Q: What does DFT-PBEsol give for a (0001) surface slab of Mg4IrCu2 intermetallic (≈14-Å-thick layer with the outermost Mg substituted by In, indices in the ordered crystal's lattice basis)?
A: The DOS near EF (about ±0.2 eV) is 0.452 states/eV per atom.

Q: What does DFT (LDA) give for a (10-10) slab of trigonal V2W intermetallic (space group P-3m1) (thickness t = 14.7 Å)?
A: The DOS near EF (about ±0.2 eV) is 1.289 states/eV per atom.

Task: estimate the mBEEF result for a (100) slab of tetragonal Ir2PdSi2 (iridium palladium silicide) (space group P4/mbm) (thickness t = 10.5 Å).
Answer: DOS near EF (about ±0.2 eV) 0.458 states/eV per atom

Q: What does DFT-HSE06 give for a (110) slab of tetragonal V5Mo3 intermetallic (space group P4/mmm) (thickness t = 6.4 Å) (remark: doubtful)?
A: The DOS near EF (about ±0.2 eV) is 0.812 states/eV per atom.

Q: What does DFT-PBEsol give for a (100) film of Mg2ScSn3 (about 9 Å thick ({110} on the underlying tetragonal axes), with Cd for the outermost Mg) (remark: doubtful)?
A: The DOS near EF (about ±0.2 eV) is 0.620 states/eV per atom.

Q: What does DFT-HSE06 give for hexagonal PdAu3 intermetallic (space group P6_3/mmc)?
A: The DOS near EF (about ±0.2 eV) is 0.242 states/eV per atom.

Task: estimate the DFT-HSE06 result for a (110) surface slab of Y2RuCo intermetallic (~7 Å thick, outermost Co replaced by Fe).
Answer: DOS near EF (about ±0.2 eV) 0.564 states/eV per atom, spin polarization P close to the Fermi level -18.40 % and max. atomic spin moment ms 2.842 μB

Q: What does DFT-r2SCAN give for a (11-20) slab of rhombohedral La2RuSi (lanthanum ruthenium silicide) (space group R3m) (thickness t = 8.4 Å)?
A: The DOS near EF (about ±0.2 eV) is 1.054 states/eV per atom.

Q: What does DFT-HSE06 give for a (100) slab of tetragonal PtPd3 intermetallic (space group I4/mmm) (thickness t = 5.8 Å)?
A: The DOS near EF (about ±0.2 eV) is 0.937 states/eV per atom.

Q: What does DFT-HSE06 give for a (110) slab of orthorhombic Pt3Sn2 intermetallic (space group Pnma) (thickness t = 8.9 Å)?
A: The DOS near EF (about ±0.2 eV) is 0.367 states/eV per atom.

Task: estimate the SOGGA result for a (001) slab of orthorhombic In2Se (indium selenide) (space group Cmcm) (thickness t = 15.0 Å).
Answer: DOS near EF (about ±0.2 eV) 0.218 states/eV per atom

Q: What does vdW-DF3-opt1 give for the (100) surface of La2Cu2O5 (space group Pbam) (8.1 Å film)?
A: The DOS near EF (about ±0.2 eV) is 0.418 states/eV per atom.

Task: estimate the vdW-DF3-opt2 result for a (001) slab of tetragonal Mo2Pd3 intermetallic (space group I4/mmm) (thickness t = 9.9 Å).
Answer: DOS near EF (about ±0.2 eV) 0.880 states/eV per atom

Q: What does DFT-HSE06 give for the (101) surface of YScAg4 (space group P4/mmm) (10.0 Å film)?
A: The DOS near EF (about ±0.2 eV) is 0.392 states/eV per atom.

Task: estimate the DFT (LDA) result for a (100) film of TiVAl2 (about 8 Å thick ({110} on the underlying tetragonal axes), with Tl for the outermost Al).
Answer: DOS near EF (about ±0.2 eV) 0.920 states/eV per atom

Task: estimate the DFT-HSE06 result for the (11-20) surface of Mg2Pd3Sb (space group P-3m1) (9.1 Å film).
Answer: DOS near EF (about ±0.2 eV) 0.281 states/eV per atom